{"formula": "Sn4S2SeTe", "sg": "C2/m, #12", "xc": "hybrid DFT (HSE06)", "formation enthalpy [eV per atom]": -0.3}
{"formula": "Al2S2IBr", "sg": "Cm, #8", "xc": "DSH", "computed smallest direct gap [eV]": 4.035}
{"formula": "ZrAlGa2", "sg": "P4/mmm", "xc": "r²SCAN+SOC", "density of states within about 0.2 eV of the Fermi energy [states/eV per atom]": 0.420, "mean Fermi speed [10⁵ m/s]": 7.520}
{"formula": "NaInO2", "sg": "I-42d", "xc": "HISS", "remark": "doubtful: it relaxed to a cell whose proportions differ from the given one's by over 8%", "mean atomic volume [A^3/atom]": 16}
{"formula": "ReTa", "sg": "Pm-3m, #221", "xc": "DFT (PBEsol)", "G_Hill [GPa]": 152.9, "Hill-averaged Young's modulus [GPa]": 393.2, "elastic constant C11 [GPa]": 550.0, "elastic constant C12 [GPa]": 184.4, "elastic constant C44 [GPa]": 135.6, "Hill-averaged Poisson ratio": 0.286}
{"formula": "Zn4HgSe2Te3", "sg": "R3m, #160", "xc": "hybrid DFT (HSE06)", "computed VBM–CBM gap [eV]": 1.1}
{"formula": "Ga3InAs2Sb2", "sg": "R3m, #160", "case": "biaxially strained by +3% in the (11-20) plane", "xc": "DFT (PBEsol)", "ΔE vs. the undeformed cell [meV/atom]": 15.66, "mean in-plane normal stress in the tension-positive convention [GPa]": 2.800}
{"formula": "CaYAg2Ga4", "sg": "Amm2", "xc": "DFT (PBEsol)", "Debye temperature ΘD from the average sound velocity [K]": 328.1}
{"formula": "Al2In2SbAs3", "sg": "P-4m2, #115", "case": "ε_[001] = +1.5%, uniaxial", "xc": "DFT (r2SCAN)", "ΔE vs. the undeformed cell [meV/atom]": 1.102, "σ (uniaxial, tension positive) [GPa]": 0.889}
{"formula": "Ga2InN2As", "sg": "Imm2, #44", "xc": "DFT (r2SCAN)", "density of states within about 0.2 eV of the Fermi energy [states/eV per atom]": 0.103}
{"formula": "ZnSrSO5", "sg": "C2/c, #15", "xc": "DFT (r2SCAN)", "remark": "without LO-TO splitting", "ω_max(Γ) [cm^-1]": 800}
{"formula": "Ag2CaGe2", "sg": "I4/mmm, #139", "xc": "optB88-vdW", "remark": "doubtful: it includes the strain energy of another functional's geometry", "formation enthalpy [eV per atom]": -0.3}